Compound & Space group & System & Method & Heat of formation [eV atom⁻¹] & measured \\
\hline
Rb2SiS3 & C2/m & - & r2SCAN+rVV10 & -1.3 & - \\
TlAl4As3S2 & P-4m2 & - & r2SCAN+rVV10 & -0.7 & - \\
YTiO2N & Cc & - & DFT (r2SCAN) & -3.0 & - \\
CsPt2As2 & I4/mmm & - & r2SCAN+rVV10 & -0.5 & - \\
BaGaGeH & P3m1 & - & r2SCAN+rVV10 & -0.6 & - \\
K3RhBr6 & P21/c & - & DFT (r2SCAN) & -1.4 & - \\
CaNi2Si2 & I4/mmm & - & DFT (r2SCAN) & -0.7 & - \\
AcIr2B2 & P6222 & - & DFT (PBE) & -0.6 & - \\
ordered Mg0.25Hg0.5Cd0.25S & P-4m2 & - & DFT (r2SCAN) & -0.7 & - \\
SrCoN & Cmcm & - & r2SCAN+rVV10 & -0.6 & - \\
Ti2Nb4O2N5 & P-3m1 & - & DFT (r2SCAN) & -1.8 & - \\
MoNiB & Cmcm & - & DFT (r2SCAN) & -0.3 & - \\
stannite Cu2ZnSiTe4 & I-42m & - & r2SCAN+rVV10 & -0.2 & - \\
CdSO4 & I41/amd & - & DFT (r2SCAN) & -1.5 & CdSO4 (Pmn21): formation enthalpy -1.62 eV/atom (298 K) \\
Sc2Po3 & R-3m & - & r2SCAN+rVV10 & -1.1 & - \\
GdLu2Cd3 & P4/mmm & - & DFT (r2SCAN) & -0.3 & - \\
KEuO2 & R-3m & - & DFT (r2SCAN) & -2.6 & - \\
Tl2TeCl6 & Fm-3m & - & r2SCAN+rVV10 & -1.0 & - \\
Zr2Ga3Te & Cmcm & - & r2SCAN+rVV10 & -0.6 & - \\
Zr2WPd & Fm-3m & no spin & r2SCAN+rVV10 & -0.2 & - \\
Ni2Ga2Si & P-3m1 & - & DFT (r2SCAN) & -0.4 & - \\
Mn2Cu3Si & P63/mmc & - & DFT (r2SCAN) & -0.2 & - \\
Ni4Sb & I4/m & - & DFT (r2SCAN) & -0.1 & - \\
Na2CdSiO4 & Pc & - & DFT (r2SCAN) & -2.2 & - \\